Relaxed structures from a DFT study of interstitial Cu at the Te core of the 30° Shockley partial in CdTe (F-43m)

They can include metastable forms and reference structures, such as a clean host or a free molecule. Learned potentials proposed many of the starting structures, and made any amorphous part.

The defect in the dipole's cell (Cd288CuTe288, charge +1), relaxed in r2SCAN:
577
Lattice="24.8616 -22.7179 1.0841 23.4425 22.7179 -1.3517 0 0 18.5481" pbc="T T T"
Cd 33.176 11.866 -0.66
Cd 17.091 11.762 -0.557
Te 17.125 14.622 -0.553
Te 27.883 7.088 -0.457
Cd 22.485 8 -0.453
Cd 30.539 8.061 -0.529
Te 22.475 10.843 -0.491
Te 30.516 10.887 -0.549
Cd 25.151 11.799 -0.489
Te 25.172 14.639 -0.461
Cd 19.817 15.553 -0.473
Cd 27.848 15.609 -0.5
Cd 27.955 4.257 -0.363
Te 19.881 18.404 -0.389
Te 27.897 18.444 -0.413
Cd 22.575 19.369 -0.369
Te 30.879 -0.506 -0.133
Cd 17.566 0.455 -0.051
Cd 25.527 0.469 -0.14
Cd 33.488 0.519 -0.133
Te 20.375 -4.266 0.144
Cd 23.035 -3.317 0.068
Cd 31.107 -3.345 0.106
Te 36.623 -4.206 0.201
Cd 36.602 -7.09 0.317
Te 17.78 -8.057 0.36
Cd 15.082 -3.379 0.421
Cd 12.416 -7.115 0.627
Cd 39.333 -3.385 0.607
Te 9.733 -8.033 0.742
Te 12.414 -4.298 0.741
Cd 7.13 -3.291 0.866
Te 39.595 -0.507 0.911
Te 47.588 -0.504 0.856
Cd 44.942 0.463 0.919
Te 7.231 -0.453 0.997
Cd 4.585 0.504 1.091
Cd 12.588 0.488 1.068
Te 4.855 3.334 1.321
Cd 7.561 4.272 1.342
Cd 39.951 4.374 1.326
Te 7.642 7.118 1.433
Te 39.927 7.176 1.412
Te 13.009 3.283 1.47
Cd 10.347 8.014 1.544
Cd 37.236 0.758 1.561
Te 37.249 3.513 1.636
Cd 34.534 8.127 1.63
Te 34.529 10.937 1.649
Cd 13.068 11.793 1.633
Te 15.736 6.988 1.719
Cd 15.754 4.11 1.757
Te 31.896 7.116 1.786
Cd 18.415 7.954 1.814
Te 18.433 10.813 1.767
Te 26.5 10.862 1.828
Cd 21.115 11.762 1.826
Cd 29.169 11.829 1.775
Te 21.151 14.613 1.845
Te 29.179 14.66 1.811
Te 21.262 3.29 1.926
Cd 31.933 4.295 1.867
Te 23.852 7.074 1.871
Cd 26.522 8.027 1.859
Cd 23.833 15.573 1.861
Te 23.893 18.416 1.944
Cd 26.576 19.395 1.915
Te 29.308 3.294 1.963
Cd 23.93 4.237 1.964
Cu 14.863 -0.681 2.226
Te 26.879 -0.492 2.188
Te 34.871 -0.5 2.198
Cd 21.541 0.467 2.182
Cd 29.525 0.47 2.17
Te 18.898 -0.504 2.267
Cd 24.395 -18.447 2.443
Te 24.392 -4.261 2.391
Te 32.498 -4.261 2.439
Cd 27.06 -3.325 2.375
Te 21.712 -19.427 2.517
Te 24.47 -15.612 2.531
Cd 27.154 -14.656 2.498
Te 27.177 -11.815 2.525
Cd 29.862 -10.881 2.535
Te 29.854 -8.033 2.494
Cd 24.463 -7.096 2.49
Cd 32.54 -7.122 2.546
Cd 35.188 -3.369 2.484
Cd 19.04 -3.336 2.471
Cd 19.177 -14.63 2.627
Te 35.238 -11.843 2.612
Cd 21.827 -10.866 2.576
Te 21.791 -8.037 2.558
Te 19.152 -11.813 2.677
Te 37.946 -8.052 2.65
Cd 16.445 -7.161 2.7
Te 16.413 -4.346 2.71
Cd 40.645 -7.159 2.847
Cd 13.772 -10.868 2.858
Te 13.76 -8.054 2.929
Te 40.699 -4.292 2.924
Cd 43.414 -3.372 3.015
Cd 8.407 -7.084 3.074
Cd 11.124 -3.306 3.086
Te 8.441 -4.259 3.167
Te 43.593 -0.523 3.227
Cd 40.983 0.511 3.237
Te 11.187 -0.479 3.314
Cd 8.556 0.502 3.325
Te 3.262 -0.48 3.4
Cd 0.612 0.477 3.453
Te 41.181 3.314 3.629
Te 8.91 3.324 3.655
Cd 38.587 8.11 3.745
Cd 11.651 4.185 3.811
Te 11.687 7.047 3.864
Te 35.899 7.212 3.939
Cd 35.854 4.416 3.969
Cd 14.389 7.948 4.03
Te 14.403 10.819 3.962
Cd 33.174 11.859 3.978
Te 17.191 3.242 4.119
Te 19.802 7.053 4.142
Cd 30.537 8.057 4.107
Te 22.471 10.84 4.146
Te 30.513 10.882 4.088
Cd 17.088 11.757 4.081
Cd 25.148 11.795 4.149
Te 17.123 14.617 4.084
Cd 27.844 15.603 4.137
Te 33.283 3.321 4.193
Cd 19.865 4.208 4.227
Te 27.881 7.086 4.178
Cd 22.481 7.996 4.185
Te 25.168 14.634 4.176
Cd 19.815 15.55 4.165
Te 19.879 18.401 4.248
Te 27.891 18.437 4.221
Te 25.301 3.296 4.293
Cd 27.954 4.256 4.273
Cd 22.574 19.367 4.27
Te 22.887 -0.488 4.511
Te 30.877 -0.505 4.505
Cd 25.535 0.47 4.497
Cd 33.488 0.517 4.505
Cd 17.578 0.452 4.604
Cd 28.395 -18.44 4.733
Te 28.427 -4.262 4.704
Cd 23.043 -3.318 4.709
Cd 31.104 -3.343 4.742
Te 14.99 -0.654 4.675
Te 25.704 -19.408 4.756
Cd 20.426 -18.442 4.844
Te 28.484 -15.598 4.814
Cd 31.178 -14.664 4.843
Cd 25.833 -10.875 4.843
Te 25.811 -8.035 4.812
Cd 28.488 -7.105 4.805
Te 20.388 -4.273 4.793
Te 36.622 -4.21 4.837
Te 20.471 -15.615 4.939
Cd 23.15 -14.654 4.855
Te 23.155 -11.82 4.892
Te 31.21 -11.813 4.857
Cd 33.908 -10.906 4.935
Te 33.915 -8.039 4.873
Cd 20.446 -7.1 4.882
Cd 17.811 -10.892 5.01
Te 17.788 -8.076 5.019
Cd 36.599 -7.095 4.954
Cd 15.082 -3.436 5.079
Te 15.122 -11.796 5.166
Cd 39.331 -3.387 5.243
Cd 12.412 -7.121 5.266
Te 9.73 -8.042 5.382
Te 12.403 -4.311 5.381
Cd 7.128 -3.304 5.503
Te 39.593 -0.508 5.548
Te 47.584 -0.506 5.497
Te 7.224 -0.469 5.628
Cd 44.938 0.462 5.557
Cd 4.589 0.505 5.727
Cd 12.527 0.375 5.756
Te 4.87 3.333 5.959
Cd 7.591 4.255 5.994
Cd 39.951 4.374 5.964
Te 13.037 3.202 6.108
Te 7.654 7.104 6.074
Te 39.927 7.175 6.051
Cd 37.234 0.758 6.202
Cd 10.373 7.963 6.212
Te 37.249 3.512 6.275
Cd 34.534 8.126 6.267
Te 34.529 10.937 6.287
Cd 13.063 11.788 6.268
Cd 15.761 4.088 6.42
Te 15.737 6.973 6.357
Te 31.896 7.116 6.423
Te 18.432 10.809 6.404
Cd 29.169 11.827 6.413
Te 29.178 14.657 6.448
Cd 31.933 4.296 6.504
Te 23.856 7.076 6.507
Cd 18.41 7.949 6.453
Cd 26.525 8.027 6.496
Te 26.5 10.862 6.465
Cd 21.113 11.761 6.464
Te 21.15 14.611 6.483
Cd 23.833 15.573 6.498
Te 21.266 3.294 6.562
Te 29.307 3.295 6.6
Cd 23.931 4.24 6.599
Te 23.896 18.415 6.582
Cd 26.58 19.394 6.551
Te 26.879 -0.489 6.829
Te 34.87 -0.501 6.835
Cd 21.55 0.471 6.821
Cd 29.526 0.472 6.809
Te 18.919 -0.495 6.915
Te 24.394 -4.259 7.035
Cd 27.061 -3.323 7.014
Cd 24.391 -18.447 7.08
Cd 27.15 -14.655 7.133
Te 29.852 -8.031 7.128
Cd 24.462 -7.094 7.13
Te 32.497 -4.259 7.074
Cd 35.188 -3.37 7.12
Cd 19.026 -3.322 7.101
Te 21.709 -19.428 7.154
Te 24.467 -15.612 7.167
Te 27.174 -11.814 7.16
Cd 21.826 -10.864 7.216
Cd 29.858 -10.879 7.168
Te 21.791 -8.035 7.202
Cd 32.537 -7.119 7.177
Cd 19.177 -14.633 7.269
Te 35.245 -11.881 7.256
Te 19.153 -11.816 7.325
Te 37.944 -8.057 7.286
Cd 16.442 -7.154 7.347
Te 16.418 -4.35 7.374
Cd 13.77 -10.862 7.497
Cd 40.642 -7.161 7.483
Te 13.757 -8.05 7.572
Te 40.698 -4.294 7.56
Cd 8.405 -7.084 7.713
Cd 43.412 -3.373 7.652
Cd 11.091 -3.217 7.687
Te 8.436 -4.266 7.804
Te 43.591 -0.524 7.865
Cd 8.657 0.431 7.914
Cd 40.982 0.51 7.874
Te 3.265 -0.481 8.036
Te 11.262 -0.47 8.072
Cd 0.615 0.477 8.09
Te 8.929 3.283 8.298
Te 41.18 3.313 8.266
Cd 38.588 8.114 8.383
Cd 11.699 4.033 8.474
Te 11.709 6.947 8.518
Cd 35.854 4.419 8.607
Te 35.9 7.214 8.577
Te 14.4 10.816 8.595
Cd 33.178 11.868 8.615
Cd 14.376 7.944 8.656
Cd 30.54 8.061 8.745
Te 30.518 10.887 8.726
Cd 17.085 11.755 8.715
Te 17.122 14.617 8.72
Te 17.2 3.221 8.768
Te 33.284 3.323 8.83
Te 19.81 7.053 8.775
Te 27.884 7.089 8.816
Cd 22.487 7.999 8.82
Te 22.476 10.843 8.783
Cd 25.152 11.799 8.785
Te 25.174 14.638 8.812
Cd 19.814 15.551 8.801
Cd 27.849 15.609 8.772
Te 25.302 3.298 8.93
Cd 19.855 4.204 8.86
Cd 27.955 4.259 8.91
Te 19.88 18.402 8.885
Te 27.901 18.444 8.859
Cd 22.576 19.367 8.906
Te 14.881 -0.583 8.973
Te 30.878 -0.504 9.143
Cd 25.534 0.472 9.139
Cd 33.489 0.519 9.142
Te 22.886 -0.484 9.155
Cd 17.46 0.37 9.223
Te 28.429 -4.261 9.342
Cd 23.037 -3.315 9.349
Te 25.705 -19.408 9.391
Cd 28.397 -18.442 9.362
Te 28.481 -15.599 9.447
Te 25.813 -8.035 9.45
Cd 28.49 -7.104 9.442
Te 20.38 -4.261 9.433
Cd 31.105 -3.342 9.379
Cd 20.425 -18.445 9.482
Cd 23.151 -14.654 9.492
Cd 31.173 -14.66 9.466
Te 23.157 -11.821 9.53
Te 31.209 -11.81 9.487
Cd 25.834 -10.874 9.48
Te 33.914 -8.033 9.503
Cd 20.442 -7.087 9.522
Te 36.622 -4.209 9.474
Te 20.472 -15.618 9.579
Cd 33.905 -10.896 9.553
Cd 36.6 -7.095 9.589
Cd 17.81 -10.883 9.654
Te 17.787 -8.067 9.667
Cd 15.055 -3.261 9.677
Te 15.123 -11.792 9.804
Cd 12.416 -7.075 9.901
Cd 39.332 -3.387 9.88
Te 9.74 -8.034 10.018
Te 12.401 -4.274 9.99
Cd 7.136 -3.285 10.133
Te 47.587 -0.506 10.135
Te 7.245 -0.45 10.245
Te 39.593 -0.509 10.186
Cd 44.941 0.461 10.194
Cd 4.605 0.502 10.355
Te 4.869 3.334 10.591
Cd 7.583 4.267 10.59
Cd 39.951 4.375 10.601
Te 7.649 7.116 10.697
Te 39.928 7.176 10.688
Cd 37.235 0.759 10.839
Te 13.118 3.177 10.844
Cd 10.364 7.993 10.786
Te 37.249 3.514 10.912
Cd 34.536 8.132 10.905
Te 34.532 10.943 10.925
Cd 13.067 11.791 10.901
Cd 15.775 4.177 11.025
Te 15.761 7.038 10.992
Te 18.443 10.833 11.04
Cd 29.173 11.834 11.048
Cd 31.934 4.299 11.141
Te 23.858 7.079 11.145
Te 31.898 7.119 11.061
Cd 18.442 7.978 11.084
Cd 26.527 8.031 11.133
Te 26.505 10.866 11.102
Cd 21.126 11.775 11.098
Te 21.157 14.623 11.119
Te 29.183 14.664 11.084
Cd 23.84 15.58 11.134
Cd 13.595 0.312 11.246
Te 21.266 3.299 11.198
Te 29.308 3.297 11.237
Cd 23.933 4.241 11.236
Te 23.901 18.422 11.219
Cd 26.585 19.4 11.186
Cd 29.527 0.473 11.447
Te 18.886 -0.491 11.536
Te 26.882 -0.489 11.468
Te 34.871 -0.499 11.472
Cd 21.523 0.475 11.45
Cd 24.393 -18.448 11.715
Te 24.395 -4.259 11.672
Te 32.498 -4.258 11.711
Cd 19.023 -3.314 11.747
Cd 27.062 -3.322 11.652
Te 21.711 -19.429 11.791
Te 24.469 -15.613 11.804
Cd 27.152 -14.656 11.768
Te 27.177 -11.814 11.797
Cd 29.86 -10.879 11.802
Te 21.794 -8.035 11.835
Te 29.853 -8.03 11.765
Cd 24.465 -7.094 11.767
Cd 32.538 -7.118 11.811
Cd 35.189 -3.368 11.756
Cd 19.178 -14.632 11.907
Te 35.243 -11.86 11.875
Cd 21.829 -10.863 11.853
Te 37.946 -8.053 11.922
Te 19.156 -11.815 11.963
Cd 16.427 -7.106 11.974
Te 16.385 -4.293 11.956
Cd 13.772 -10.851 12.132
Cd 40.645 -7.159 12.12
Te 13.756 -8.037 12.202
Te 40.699 -4.292 12.197
Cd 8.411 -7.075 12.341
Cd 43.414 -3.372 12.289
Cd 11.12 -3.274 12.332
Te 8.443 -4.252 12.439
Te 43.592 -0.523 12.502
Cd 40.983 0.511 12.51
Cd 8.569 0.556 12.541
Te 11.186 -0.458 12.593
Te 3.275 -0.475 12.669
Cd 0.623 0.477 12.725
Te 41.182 3.314 12.903
Te 8.938 3.361 12.92
Cd 38.589 8.117 13.019
Cd 11.699 4.21 13.061
Te 11.695 7.069 13.132
Cd 35.854 4.421 13.243
Te 35.901 7.216 13.213
Te 14.407 10.837 13.236
Cd 14.395 7.968 13.3
Cd 33.18 11.875 13.251
Te 17.214 3.286 13.391
Te 19.818 7.072 13.417
Cd 30.54 8.064 13.382
Te 22.481 10.852 13.42
Te 30.52 10.891 13.362
Cd 17.094 11.767 13.354
Cd 25.158 11.806 13.423
Te 17.126 14.626 13.358
Te 25.178 14.645 13.449
Cd 19.82 15.556 13.439
Cd 27.854 15.616 13.408
Te 33.284 3.324 13.467
Cd 19.888 4.229 13.503
Cd 27.955 4.26 13.548
Te 27.885 7.091 13.453
Cd 22.496 8.01 13.46
Te 19.883 18.406 13.522
Te 27.906 18.452 13.496
Cd 22.578 19.369 13.543
Te 25.302 3.299 13.567
Te 14.925 -0.506 13.777
Te 22.877 -0.484 13.78
Te 30.879 -0.503 13.78
Cd 17.544 0.487 13.843
Cd 25.527 0.472 13.772
Cd 33.489 0.52 13.78
Te 25.705 -19.407 14.027
Cd 28.396 -18.439 13.992
Te 28.43 -4.261 13.979
Cd 23.036 -3.313 13.982
Cd 31.106 -3.342 14.016
Cd 20.427 -18.445 14.118
Te 28.483 -15.598 14.082
Cd 23.153 -14.655 14.128
Cd 31.175 -14.657 14.097
Te 31.21 -11.808 14.123
Cd 25.837 -10.875 14.117
Te 25.816 -8.036 14.086
Te 33.915 -8.029 14.138
Cd 28.492 -7.105 14.079
Te 20.379 -4.265 14.065
Te 36.623 -4.207 14.11
Te 20.474 -15.618 14.215
Te 23.16 -11.821 14.166
Cd 33.905 -10.893 14.183
Cd 20.444 -7.093 14.155
Cd 36.602 -7.092 14.225
Cd 17.807 -10.869 14.283
Te 17.78 -8.051 14.284
Cd 15.04 -3.283 14.263
Te 15.124 -11.788 14.437
Cd 12.42 -7.088 14.536
Cd 39.333 -3.386 14.517
Te 12.404 -4.272 14.645
Te 9.74 -8.024 14.653
Cd 7.14 -3.277 14.764
Te 39.594 -0.507 14.822
Te 47.59 -0.504 14.769
Cd 44.942 0.462 14.83
Te 7.263 -0.437 14.881
Cd 12.533 0.423 15.006
Cd 4.61 0.502 14.992
Te 4.863 3.336 15.226
Cd 7.568 4.28 15.228
Cd 39.952 4.376 15.237
Te 7.643 7.126 15.338
Te 39.929 7.177 15.323
Te 13.011 3.243 15.412
Cd 10.347 8.025 15.437
Cd 37.236 0.76 15.475
Te 37.25 3.515 15.548
Cd 34.535 8.133 15.541
Cd 13.068 11.801 15.542
Te 15.737 6.988 15.632
Te 34.532 10.944 15.56
Cd 15.743 4.106 15.663
Te 31.898 7.119 15.697
Cd 18.415 7.957 15.723
Te 18.435 10.816 15.678
Te 26.505 10.867 15.74
Cd 21.117 11.766 15.736
Cd 29.173 11.834 15.685
Te 29.182 14.666 15.722
Te 21.27 3.295 15.841
Cd 31.933 4.299 15.778
Te 23.859 7.078 15.784
Cd 26.528 8.031 15.771
Te 21.154 14.616 15.757
Cd 23.837 15.577 15.771
Cd 26.583 19.399 15.823
Te 29.307 3.296 15.874
Cd 23.937 4.241 15.876
Te 23.9 18.419 15.856
Te 26.877 -0.49 16.101
Te 34.872 -0.499 16.109
Cd 21.53 0.469 16.084
Cd 29.524 0.472 16.084
Te 18.886 -0.491 16.16
Te 24.393 -4.26 16.305
Te 32.499 -4.258 16.348
Cd 27.061 -3.323 16.288
Te 21.712 -19.428 16.428
Cd 24.394 -18.448 16.351
Te 24.471 -15.612 16.44
Cd 27.154 -14.656 16.404
Te 27.179 -11.815 16.434
Cd 29.863 -10.88 16.44
Te 29.855 -8.032 16.403
Cd 24.465 -7.095 16.403
Cd 32.54 -7.119 16.449
Cd 35.19 -3.368 16.393
Cd 19.015 -3.323 16.372
Cd 19.178 -14.629 16.54
Te 35.238 -11.834 16.517
Cd 21.83 -10.864 16.488
Te 21.794 -8.036 16.47
Te 19.154 -11.812 16.59
Te 37.947 -8.045 16.561
Cd 16.432 -7.102 16.599
Te 16.371 -4.287 16.576
Cd 13.774 -10.855 16.767
Te 13.76 -8.039 16.837
Cd 40.646 -7.155 16.758
Te 40.7 -4.289 16.834
Cd 43.415 -3.37 16.926
Cd 8.409 -7.075 16.98
Cd 11.117 -3.299 16.995
Te 8.436 -4.248 17.077
Te 43.593 -0.521 17.138
Cd 40.984 0.512 17.147
Cd 8.539 0.527 17.226
Te 3.276 -0.476 17.303
Te 11.165 -0.47 17.285
Cd 0.622 0.478 17.36
Te 41.182 3.315 17.539
Te 8.897 3.344 17.561
Cd 11.631 4.221 17.685
Cd 38.589 8.114 17.654
Te 11.682 7.076 17.768
Te 35.901 7.215 17.849
Cd 35.854 4.419 17.879
Cd 14.39 7.96 17.934
Te 14.405 10.829 17.872
Te 17.195 3.249 18.028
Te 33.284 3.323 18.103
Cd 19.87 4.215 18.137
Te 19.805 7.058 18.052
Te 25.302 3.296 18.206
Te 14.964 -0.621 18.332
Te 22.875 -0.486 18.418
Cd 28.395 -18.438 18.633
Te 28.43 -4.263 18.615
Te 25.705 -19.407 18.665
Te 28.482 -15.597 18.722
Cd 31.172 -14.656 18.744
Te 25.815 -8.037 18.723
Cd 28.493 -7.107 18.717
Cd 20.427 -18.443 18.755
Te 20.474 -15.616 18.849
Cd 23.154 -14.655 18.765
Te 23.159 -11.822 18.802
Te 31.209 -11.807 18.765
Cd 25.838 -10.876 18.754
Cd 33.902 -10.887 18.833
Te 33.914 -8.024 18.78
Cd 20.444 -7.095 18.79
Cd 17.808 -10.876 18.913
Te 15.124 -11.791 19.072
